{"compound": "silicon dangling bond back-bonded to three silicon atoms near the interface of HfO2 with Si(001)", "system": "0.7 Å into the Si from interface 2, the lower (001) face of Si against HfO2, total charge 0, reaction: Si-F + H2O → Si-OH + HF", "method": "HSE06 hybrid DFT", "remark": "one path at one site in one model; an end point may not be fully relaxed; more than one step, with one saddle converged; the path dips below its end; not checked against measurements", "activation energy of the reverse reaction [eV]": 0.47}
{"compound": "Si0.5Ge0.5(100)(2×1) with two H per dimer (one on each atom)", "system": "etch step (*Ge)SiH3 + *Ge-H → *Ge + *Ge + SiH4(g) (SiH4 leaving, with a neighbour's H; once the site has reacted with 2 H2), Si site with initial Si-H bond lengths of 1.48, 1.48 and 1.49 Å and Si-Ge of 2.39 Å, cleavage of the 2.39 Å bond, 1.22 nm² surface cell", "method": "rev-vdW-DF2//r2SCAN+rVV10", "remark": "r2SCAN+rVV10 missed its lab check on barriers; may include the relief of strain in an etched pit; one random arrangement of the alloy", "reverse barrier from the adsorbed products [eV]": 0.75}
{"compound": "3C-SiC(001)-2×1 with the rest of the surface covered by H", "system": "reaction AlCl3(g) → AlCl2* + Cl* (dissociative adsorption) at the two atoms of one dimer (bare Si and bare Si), lateral cell area of 1.52 nm²", "method": "RPBE//r2SCAN+rVV10", "remark": "r2SCAN+rVV10 missed its lab check on barriers; a higher saddle may lie on the way; the saddle covers only a later part of the step; the saddle covers only part of the step", "reverse reaction barrier [eV]": 0.05}
{"compound": "hydroxylated β-Ga2O3(010) with a terminal-OH coverage of 5.8 per nm² and a bridging-OH coverage of 5.8 per nm²", "system": "reaction O-H* + Ga(NMe2)3 → O-Ga(NMe2)2* + HNMe2 (first ligand exchange), lateral cell area of 1.37 nm²", "method": "r2SCAN+rVV10", "remark": "this method missed its lab check on barriers; a higher saddle may lie on the way; other bonds change too; the saddle covers only a later part of the step; the saddle covers only part of the step", "reverse barrier from the adsorbed products [eV]": 0.22}
{"compound": "bare monoclinic HfO2(-111)", "system": "etch step *HfCl + HCl(g) → *HfCl-Cl + H (on 1 O), where Cl is shared with Hf (HCl splitting its H-Cl bond; once the site has reacted with 1 HCl), 1.31 nm² cell", "method": "RPBE//r2SCAN+rVV10", "remark": "not checked against measurements; a higher saddle may lie on the way; a lower path may exist; other bonds change too; the product isn't quite the equation's; the saddle covers only a later part of the step; the saddle covers only part of the step", "Ea,rev [eV]": 0.45}
{"compound": "otherwise H-covered Si(001)-2×1", "system": "reaction BH3(g) → BH2* + H* (dissociative adsorption) at the two atoms of one dimer (bare Si and bare Si), 2.36 nm² cell", "method": "rev-vdW-DF2//r2SCAN+rVV10", "remark": "r2SCAN+rVV10 missed its lab check on barriers; a higher saddle may lie on the way; the saddle covers only a later part of the step; the saddle covers only part of the step", "reverse reaction barrier [eV]": 0.07}
{"compound": "near-interface O vacancy in HfO2/SiO2/strained Si0.75Ge0.25(001) (in-plane lattice constant of Si)", "system": "0.7 Å into the amorphous SiO2 from interface 1, the upper (001) face of Si0.75Ge0.25 against SiO2, total charge 0, reaction: Si-Si + HF → Si-F + H-Si", "method": "RPBE", "remark": "one path at one site in one model; the products have a lower arrangement; not checked against measurements", "activation energy of the reverse reaction [eV]": 2.47, "energy of reaction (final minus initial state) [eV]": -1.32}
{"compound": "regular Al-O bond near the interface of Al2O3-covered Ge(001)", "system": "0.9 Å into the amorphous Al2O3 from interface 1, the upper (001) face of Ge against Al2O3, total charge 0, reaction: Al-O + H2O → Al-OH + H-O", "method": "RPBE", "remark": "one path at one site in one model; an end point may not be fully relaxed; the end is hardly a minimum; the climb out of an intermediate well exceeds this barrier; more than one step, with one saddle converged; not checked against measurements", "activation energy of the reverse reaction [eV]": 0.01}
{"compound": "SiO2 on Si0.75Ge0.25(110) coherently strained to Si", "system": "Si dangling bond (backed by three Si, a centre of the Pb family) near the interface, 0.7 Å into the Si0.75Ge0.25 from interface 2, total charge 0, reaction: Si-H → H in one of that atom's back bonds", "method": "HSE06 hybrid DFT", "remark": "one path at one site in one model; the end is hardly a minimum; this method missed its lab check", "activation energy of the reverse reaction [eV]": 0.01, "energy of reaction (final minus initial state) [eV]": 1.99}
{"compound": "clean ZnS(110) in the B3 (zinc-blende) structure", "system": "etch step *Zn + *SH + HCl(g) → *Zn-Cl + H2S(g) (HCl turning SH into H2S; once the site has reacted with 1 HCl), A = 1.22 nm² per surface cell", "method": "r2SCAN+rVV10", "remark": "not checked against measurements; a barrierless path may exist; the product is barely a minimum", "reverse barrier from the adsorbed products [eV]": 0.01}
{"compound": "(10-10) surface of AlN with one OH bonded to each outermost aluminum atom and one H to each outermost nitrogen atom", "system": "etch step *Al + *OH + HCl(g) + H2O(g) → *Al-Cl + H2O(g) + H2O(g) (HCl turning OH into H2O, with H2O as the proton's relay), 0.93 nm² slab model", "method": "rev-vdW-DF2//r2SCAN+rVV10", "remark": "not checked against measurements; a higher saddle may lie on the way; the saddle covers only a later part of the step; the saddle covers only part of the step; the surface is metastable, as it has a lower form", "reverse activation energy from an intermediate [eV]": 0.64}
{"compound": "clean GaP(110)", "system": "reaction Mg (adatom) + Ga (top layer) → Mg (top layer) + Ga (adatom) (an adatom's exchange into the top layer), 1.25 nm² cell", "method": "RPBE//r2SCAN+rVV10", "remark": "not checked against measurements", "reverse reaction barrier [eV]": 1.01}
{"compound": "germanium dangling bond back-bonded to three germanium atoms near the interface of GeO2 with Ge(001)", "system": "1.5 Å into the Ge from interface 2, total charge 0, reaction: Ge• + H2O → Ge-OH + H", "method": "HSE06 hybrid DFT", "remark": "one path at one site in one model; the end is hardly a minimum; the climb out of an intermediate well exceeds this barrier; more than one step, with one saddle converged; not checked against measurements", "activation energy of the reverse reaction [eV]": 0.01}
{"compound": "O-vacancy defect close to the Al2O3-on-In0.5Ga0.5As(001) interface (In0.5Ga0.5As termination: As)", "system": "1.8 Å into the amorphous Al2O3 from interface 1, the upper As-terminated (001) face of In0.5Ga0.5As against Al2O3, total charge +2, reaction: H in the O vacancy + H on a nearby anion → the vacancy + H2", "method": "HSE06 hybrid DFT", "remark": "one path at one site in one model; the H2 is bound to the site; not checked against measurements", "activation energy of the reverse reaction [eV]": 0.34}
{"compound": "GaP(110) clean surface", "system": "reaction Zn (adatom) + Ga (top layer) → Zn (top layer) + Ga (adatom) (an adatom's exchange into the top layer), lateral cell area of 1.25 nm²", "method": "ωB97M-V//r2SCAN+rVV10", "remark": "not checked against measurements", "reverse reaction barrier [eV]": 1.35}
{"compound": "unpassivated Mo(110) surface", "system": "reaction Hf(NMe2)4 → Hf(NMe2)3* + NMe2* (dissociative adsorption), lateral cell area of 1.12 nm²", "method": "rev-vdW-DF2//r2SCAN+rVV10", "remark": "r2SCAN+rVV10 missed its lab check on barriers; a higher saddle may lie on the way; the saddle covers only a later part of the step; the saddle covers only part of the step", "reverse reaction barrier [eV]": 0.63}